DFT results

Within r²SCAN+rVV10, a shorted capacitor of polar (Pca21) HfO2 (001) between W(110) electrodes (8 cation planes thick, bcc W strained to fit the film, abrupt single-domain model, polarization counted from cubic fluorite, with 1/2 N added for each outermost cation at its top interface, polarized toward the top interface, at the interface that the polarization points toward) (remark: not checked against measurements) is found to have an areal number density of film N to electrode W contacts of 11.5 per nm², a minimum d(N–W) across the interface (film N, electrode W) of 2.01 Å, an average N(film)–W(electrode) bond length of 2.12 Å, an areal number density of film O to electrode W contacts of 10.2 per nm², a minimum d(O–W) across the interface (film O, electrode W) of 2.06 Å and an average O(film)–W(electrode) bond length of 2.23 Å.